First-principles data

## SrPdCuAl (space group R3m)
r²SCAN results
ρλ product along the least favorable axis: 35.8 ×10⁻¹⁶ Ω m²

## Ir2MnAl (space group P4/mmm, tetragonal)
r²SCAN results
shear modulus G: 113 GPa
Young's modulus E: 290 GPa
Poisson's coefficient ν: 0.29
theoretical density: 14.1 g/cm^3
hydrostatic bulk modulus: 231 GPa
universal elastic anisotropy index: 0.80

## V5O12 (space group P1, triclinic)
r²SCAN+U results
stiffness matrix element C11: 179 GPa
stiffness matrix element C12: 42.9 GPa
stiffness matrix element C13: 43.3 GPa
stiffness matrix element C22: 174 GPa
stiffness matrix element C23: 65.1 GPa
stiffness matrix element C33: 145 GPa

## RbPmMo2O8 (space group P-3m1, trigonal)
r²SCAN results
remark: 4f levels left out
computed VBM–CBM gap: 4.5 eV